{"compound": "triclinic InZnBr₃", "space_group": "#1", "method": "r²SCAN+SOC", "hole-band spin splitting [meV]": 10, "valence-band spin-splitting strength α_v [eV Å]": 0.18, "CB spin splitting [meV]": 73}
{"compound": "rhombohedral calcium metagermanate (CaGeO₃)", "space_group": "#148", "method": "r²SCAN+SOC", "hole-band spin splitting [meV]": 0.00, "valence-band spin-splitting strength α_v [eV Å]": 0.00, "CB spin splitting [meV]": 0.00, "spin-splitting parameter α of the conduction band [eV Å]": 0.00}